{"compound": "monoclinic Rb₂CoI₄", "space_group": "P2₁/m, #11", "system": "neutral iodine self-interstitial, supercell of 28 atoms", "method": "r2SCAN", "net magnetic moment of the simulation cell (spin only) [μB]": 11, "maximum atom-resolved spin moment [μB]": 2.487}
{"compound": "trigonal W₃VS₄Se₄", "space_group": "P3m1, #156", "system": "neutral vacant selenium site (site 3 of 4), supercell of 36 atoms", "method": "HSE12", "net magnetic moment of the simulation cell (spin only) [μB]": 3.121, "maximum atom-resolved spin moment [μB]": 1.196}
{"compound": "orthorhombic BaPbO₃", "system": "nitrogen on the oxygen site (5-fold site), 1 out of 18", "method": "PBEsol", "net magnetic moment of the simulation cell (spin only) [μB]": 1, "maximum atom-resolved spin moment [μB]": 0.804}
{"compound": "trigonal SrCa₂Te₃", "space_group": "P3̄m1, #164", "system": "phosphorus on the tellurium site (next to 6 Ca), doped with 8.33% phosphorus", "method": "r2SCAN", "net magnetic moment of the simulation cell (spin only) [μB]": 1}